{"formula": "(001)-(2×1) surface of Si, clean away from the reaction site", "case": "reaction PH2* → PH* + H* (decomposition of an adsorbed fragment; the group's H moves to a surface Si atom that is two bonds from its site, and its P atom bonds to a surface Si atom that is two bonds from its site) at the two atoms of one dimer (Si-PH2 and Si-H), 2.36 nm² supercell", "xc": "HSE06-D3(BJ)//r²SCAN+rVV10", "remark": "r2SCAN+rVV10 missed its lab check on barriers; a bare dimer is flat rather than buckled in some state; a spin crossing wasn't calculated; its electronic state is in doubt", "reverse barrier [eV]": 1.39}
{"formula": "clean (101̄0) facet of AlN", "case": "etch step *AlBr + HBr(g) → *AlBr-Br + H (on 1 N) (HBr splitting its H-Br bond; once the site has reacted with 1 HBr), cell area 0.93 nm²", "xc": "RPBE//r²SCAN+rVV10", "remark": "not checked against measurements; a barrierless path may exist; the product isn't quite the equation's", "reverse barrier from an intermediate [eV]": 2.39}
{"formula": "F-covered monoclinic HfO₂(1̄11), 18.3 F atoms/nm²", "case": "etch step *HfF5 + *O + HF(g) + H2O(g) → *HfF5-F + *O-H + H2O(g) (HF splitting its H-F bond over HfF5 and O, with H2O as the proton's relay), 1.31 nm² supercell", "xc": "HSE06-D3(BJ)//r²SCAN+rVV10", "remark": "not checked against measurements; a barrierless path may exist; a higher saddle may lie on the way; other bonds change too; the product isn't quite the equation's; the saddle covers only a later part of the step; the saddle covers only part of the step; the saddle may be that of another motion; the surface is metastable, as it has a lower form", "energy barrier of the back reaction from the adsorbed products [eV]": 0.01}
{"formula": "O vacancy in the vicinity of the a-InGaZnO₄/a-SiO₂ interface (model no. 2)", "case": "1.2 Å into the amorphous InGaZnO4 from interface 1, total charge +1, reaction: H in the O vacancy → the vacancy + H on a nearby anion", "xc": "HSE06 hybrid DFT", "remark": "one path at one site in one model; the products have a lower arrangement; not checked against measurements", "reverse barrier [eV]": 0.71, "energy difference between final and initial states, E_f − E_i [eV]": 0.62}